Computed values

HSEsol predicts that NbMo2Ni (R-3m, no. 166) has a calculated energy gap of 0.00 eV. HSE06@PBE predicts that GeC (P3m1, no. 156) (at 10 GPa) has a calculated energy gap of 2.70 eV.